Within an optimally tuned hybrid (PBE-based), Ba2 O8 P2 Zn1 in P21/c is found to have a tuned amount of Fock exchange in the short range of 34.5 % and a position variance ⟨r²⟩ − ⟨r⟩² of the tuning Wannier function of 1.21 Å².
Within an optimally tuned hybrid (PBE-based), ordered AgInTe1.5S0.5 in C2 is found to have a tuned amount of Fock exchange in the short range of 30.3 % and a position variance ⟨r²⟩ − ⟨r⟩² of the tuning Wannier function of 3.25 Å².
Within an optimally tuned hybrid (PBE-based), pyrite-type GeN2 in Pa-3 is found to have a tuned amount of Fock exchange in the short range of 18.2 % and a position variance ⟨r²⟩ − ⟨r⟩² of the tuning Wannier function of 1.92 Å².
Ag1 Cs2 Ta1 Te4 in Fddd was studied in an optimally tuned hybrid (PBE-based), where its tuned amount of Fock exchange in the short range equals 31.5 % and its position variance ⟨r²⟩ − ⟨r⟩² of the tuning Wannier function equals 3.45 Å².
sulvanite-type copper tantalum telluride was studied in an optimally tuned hybrid (PBE-based), where its tuned amount of Fock exchange in the short range equals 25.8 % and its position variance ⟨r²⟩ − ⟨r⟩² of the tuning Wannier function equals 3.33 Å².
Within an optimally tuned hybrid (PBE-based), ordered ZnSnAs1.5P0.5 in C2 is found to have a tuned amount of Fock exchange in the short range of 24.1 % and a position variance ⟨r²⟩ − ⟨r⟩² of the tuning Wannier function of 3.91 Å².
Br2 Se1 Sr2 in P-3m1 was studied in an optimally tuned hybrid (PBE-based), where its tuned amount of Fock exchange in the short range equals 39.8 % and its position variance ⟨r²⟩ − ⟨r⟩² of the tuning Wannier function equals 2.48 Å².
S4 Si1 Sr2 in P21/m was studied in an optimally tuned hybrid (PBE-based), where its tuned amount of Fock exchange in the short range equals 35.2 % and its position variance ⟨r²⟩ − ⟨r⟩² of the tuning Wannier function equals 2.04 Å².
Within an optimally tuned hybrid (PBE-based), Ag1 Cs1 Hf1 Se3 in P21/m is found to have a tuned amount of Fock exchange in the short range of 28.3 % and a position variance ⟨r²⟩ − ⟨r⟩² of the tuning Wannier function of 2.82 Å².
ZnSnC8O8N12H20Cl4 in P-1 was studied in an optimally tuned hybrid (PBE-based), where its tuned amount of Fock exchange in the short range equals 40.1 % and its position variance ⟨r²⟩ − ⟨r⟩² of the tuning Wannier function equals 7.98 Å².
tetragonal TlInSe2 in I4/mcm was studied in an optimally tuned hybrid (PBE-based), where its tuned amount of Fock exchange in the short range equals 26.3 % and its position variance ⟨r²⟩ − ⟨r⟩² of the tuning Wannier function equals 3.32 Å².
Within an optimally tuned hybrid (PBE-based), Cs1 In1 Se3 Zn1 in Cmcm is found to have a tuned amount of Fock exchange in the short range of 28.9 % and a position variance ⟨r²⟩ − ⟨r⟩² of the tuning Wannier function of 2.97 Å².